When the reaction [C5H7O2]* + Ru(tmm)(CO)3 → [C5H7O2]Ru(tmm)(CO)2* + CO (Ru(tmm)(CO)3 = tricarbonyl(trimethylenemethane)ruthenium) at a full inhibitor layer of acetylacetone (enol) (bound by Hacac + OH* → C5H7O2* + H2O; 3.3 per nm²), less one molecule per cell, on amorphous HfO2 with 6.7 OH per nm² (1.19 nm² cell) is calculated with optB88-vdW//r²SCAN+rVV10 (remark: not checked against measurements; an unconfirmed saddle; one patch of a glass that a learned potential made), the apparent barrier (transition state vs. separated reactants) is 1.41 eV and the surface reaction barrier starting from the adsorbed state is 2.07 eV.
We ran DFT (r2SCAN) on an O atom (bonded to 2 Ga and 2 Zn; 2.75 Å from the defect) at an O vacancy holding two H (charge +2; as one H on metal and a hydroxyl; the missing O was bonded to 2 Ga and 1 Zn; nearest metals Ga at 2.0 Å, Zn at 2.1 Å, Ga at 2.5 Å, Ga at 3.1 Å and In at 3.4 Å) in amorphous form of InGaZnO4 (remark: not checked against measurements; a learned potential made the glass; without the cell's charged background, about 0.2 eV higher per unit of positive charge; with the core hole its sign may differ) and found that its O 1s binding energy shift in the initial-state approximation, relative to the O mean in the pristine film is 1.08 eV and its O 1s binding energy shift in the initial-state approximation, relative to the same atom without the defect is 0.48 eV.
When gaseous Cr(CO)6 is calculated with ωB97M-V//PBE0-D3(BJ), the ground-state spin multiplicity (2S+1) is 1.
We ran transition-state theory on HSE06-D3(BJ)//r²SCAN+rVV10 on the reaction O-H* + Ru(PhEt)(Et-chd) → O-Ru(Et-chd)(PhEt·H)* (Ru(PhEt)(Et-chd) = (1-ethyl-1,4-cyclohexadiene)(ethylbenzene)ruthenium) on amorphous SiO2 with a methylated surface, used as a model of SiOCH, having 2.8 Si-CH3 and 1.4 OH per square nanometer (1.45 nm² cell, gas at 10 Pa) (remark: r2SCAN+rVV10 missed its lab check on sticking probabilities; a lower path may exist; one patch of a glass that a learned potential made; the product can fall back, so it assumes a further step that takes 1 s; the slab may have a lower form; with estimated vibrations) and found that its log10(r_net / s⁻¹) per site at 150 °C, competing reactions neglected is -13.8, its log10(r_net / s⁻¹) per site at 250 °C, competing reactions neglected is -14.3, its log10(r_net / s⁻¹) per site at 350 °C, competing reactions neglected is -14.6 and its log10(r_net / s⁻¹) per site at 450 °C, competing reactions neglected is -14.8.
When the reaction [C2H2O2]H* + RuO4 → [C2H2O2]ORuO2(OH)* at a full inhibitor layer of acetic acid (bound by AcOH → C2H3O2* + ½ H2; 6.7 per nm²) on clean copper (111) surface (1.48 nm² cell) is calculated with rev-vdW-DF2//r²SCAN+rVV10 (remark: not checked against measurements), the ΔEr for forming the adsorbed products from the non-interacting reactants is -0.71 eV.
We ran r²SCAN+rVV10 on Mn adatom on a free-standing InSe monolayer containing a single top-layer Se vacancy (where it lands from above, in a periodic sheet of 63 atoms) and found that its top filled electronic level, measured from the vacuum level on the side where the atom sits is -5.21 eV and its lowest unoccupied level relative to vacuum on the atom side is -4.53 eV.
When the initial uptake of HfCl4 after the inhibitor butanethiol (100 Pa; a full layer wherever it stays) on bare C54-TiSi2(001) versus amorphous SiO2 with 4.1 OH per nm² (precursor at 10 Pa) is calculated with transition-state theory on rev-vdW-DF2//r²SCAN+rVV10 (no better than guessing on published processes) (remark: this method missed its lab check on sticking probabilities; first steps on ideal surfaces, not a film's selectivity; one patch of a glass that a learned potential made; the limits are for a further step that takes 1 s or no time; the slab has a lower form; this approach missed its lab check on selectivity; uptake on TiSi2(001) is rough), the lower limit of the base-10 logarithm of the rate of uptake on TiSi2(001) relative to that on SiO2 at 150 °C is -34.6, the lower limit of the base-10 logarithm of the rate of uptake on TiSi2(001) relative to that on SiO2 at 250 °C is -31.0, the lower limit of the base-10 logarithm of the rate of uptake on TiSi2(001) relative to that on SiO2 at 350 °C is -28.2, the upper limit of lg(R_TiSi2(001)/R_SiO2) at T = 150 °C is -31.0, the upper limit of lg(R_TiSi2(001)/R_SiO2) at T = 250 °C is -25.6 and the upper limit of lg(R_TiSi2(001)/R_SiO2) at T = 350 °C is -21.5.
We ran ωB97M-V//ωB97X-D3(BJ) on gas-phase cleavage of the parent ion MoCl4⁺ into the fragment ion MoCl3⁺ and atomic Cl (remark: not checked against measurements) and found that its dissociation energy (T = 0 K) is 3.44 eV.
We ran r²SCAN+rVV10 on a free-standing (-111) film of 5 cation layers cut from monoclinic (P21/c) ZrO2 (with 1 HCl taken up on each face per 44 Å² cell) (remark: not checked against measurements; sensitive to the arrangement of H) and found that its magnitude of the vacuum potential step across the slab is 0.00 eV and its IP − IP_bare (each from the bulk valence band edge and averaged over both faces) is 0.19 eV.
We ran CCSD(T)//ωB97X-D3(BJ) on the gas-phase dissociative ionization e⁻ + Cu(OiPr) → Cu + OiPr⁺ (rearranged) + 2 e⁻ (remark: not checked against measurements) and found that its minimum energy thermochemically required for the reaction at 0 K is 8.56 eV.
When the gas-phase reaction InH2(NEt2) → InH2(NHEt) + C2H4 is calculated with PBE0-D3(BJ) (remark: not checked against measurements), the ΔH_rxn at 298 K is 86.3 kJ mol⁻¹ and the reaction entropy ΔSr (298 K, 1 bar) is 166 J/(mol K).
We ran PBE0-D3(BJ) on r²SCAN+rVV10 geometries on the reaction Al-O + H2O → Al-OH + H-O of one molecule with one Al-O bond in amorphous Zr2Al2O7 network (at one 1.82 Å bond picked as typical, with the attacked Al bonded to 5 O, and the leaving O to 1 Al and 2 Zr at angles of 108° and 136° to the bond) (remark: a learned potential made the glass; the attacked bond doesn't fully break; a higher saddle may lie on the way) and found that its theoretical zone-centre energy gap of the cell at the reaction's saddle point is 6.27 eV.
When substitutional N at the O site in a-InGaZnO with In:Ga:Zn = 1:1:2 (at an O site originally bonded to Zn at 1.98 Å, In at 2.11 Å, Zn at 2.13 Å, In at 2.21 Å) is calculated with DFT (r2SCAN) (remark: a learned potential made the glass; not checked against measurements, and a related check on crystals missed; one site in one model), the incorporation energy of ½N2 into the O vacancy (initial charge 0, final charge -1, Fermi energy at the CBM, negative if exothermic) is 0.21 eV and the incorporation energy of ½N2 into the O vacancy (initial charge +2, final charge -1, Fermi energy at the CBM, negative if exothermic) is -0.10 eV.
We ran HSE06-D3(BJ)//r²SCAN+rVV10 on the etch step H2O2(g) → H2O (near the surface, with no covalent bond to it) + O (on its neighbour Si and the site's own Si), with the surface's Si-Si (the named bond) parted (the first reaction of H2O2 near the Si-Si back bond of (*Si)SiF3; once the site has reacted with 2 HF) on Si(100)-(2×1) slab fully H-capped at the dimers, one H per dimer atom (1.18 nm² cell) (remark: r2SCAN+rVV10 missed its lab check on barriers; another bond may react more easily) and found that its E(TS) − E(adsorbed state) is 0.95 eV, its energy of the transition state relative to the isolated reactants is 0.64 eV, its reverse activation energy is 6.18 eV and its largest cumulative energy rise between any state and a later one on the reaction pathway is 0.95 eV.
We ran ωB97M-V//ωB97X-D3(BJ) on gaseous MoHF2 (name: difluorohydridomolybdenum) (remark: not checked against measurements) and found that its vertical ionization energy is 9.39 eV, its AIE is 9.03 eV, its vertical electron affinity EA_v is 0.84 eV, its adiabatic electron affinity Eea is 1.33 eV and its E(neutral) − E(anion) at the anion's equilibrium geometry is 2.05 eV.
We ran DFT (r2SCAN) on ZrNi2Si2 in I4/mmm, #139 (remark: not checked against measurements) and found that its area fraction of open FS sheets is 90 % and its relative Fermi surface area of closed hole-like pockets is 10 %.